DFT results

Compound, Case, Functional, Remark, Result
"hydroxylated m-HfO2(-111) termination (per nm²: 2.3 terminal OH, 2.3 μ-OH, 2.3 H2O)", "surface Hf atom (bonded to 6 O, and to N of the adsorbate; 1.9 Å below the adsorbate-free surface's top heavy atom) beside intact adsorbed Hf(NMe2)4, at a coverage of 0.76/nm²", r²SCAN on r²SCAN+rVV10 geometries, "at best metastable, as a reacted form is lower; a bond of the surface opens", "Bader effective charge of hafnium in the ground state 2.65 e; QTAIM charge of Hf in the presence of the core hole, including the hole's charge 2.76 e"
aluminum- and chlorine-doped TiO2 of the α-PbO2 type (2 Al in place of titanium and 2 Cl in place of oxygen in 8 formula units), "lowest-energy configuration found, zero stress, space group P1", r²SCAN+rVV10, not checked against measurements; the α-PbO2-type cell is partly reconstructed; the α-PbO2-type cell's phonons weren't tested, mean bond distance around Al 1.832 Å; effective co-ordination number of aluminum 4.2; mean bond distance around Ti 1.898 Å; effective co-ordination number of titanium 4.5
amorphous In-Ga oxide (In:Ga = 1:5), "In atom (bonded to 5 O; 3.42 Å from the defect) at interstitial H (charge -1; as H on metal; nearest metals Ga at 1.5 Å, Ga at 2.3 Å, Ga at 2.9 Å, Ga at 3.3 Å and In at 3.4 Å)", HSE06 on r²SCAN geometries, "such values missed their lab check, which had only other elements; a learned potential made the glass; usually not the lowest form at this charge", indium-115 quadrupolar coupling C_Q 274 MHz
fluorinated α-Al2O3(1-102) bearing 8.2 terminal F and 8.2 bridging F per nm², "surface O atom (bonded to 3 Al; 2.4 Å below the adsorbate-free surface's top heavy atom) beside reacted HfCl4 (split into Cl3Hf (on F) and Cl (on Al)), at a coverage of 0.82/nm²", r²SCAN on r²SCAN+rVV10 geometries, "the surface is metastable, as it has a lower form; other products may be lower", "Bader effective charge of oxygen in the ground state -1.62 e; QTAIM charge of O in the presence of the core hole, including the hole's charge -0.90 e"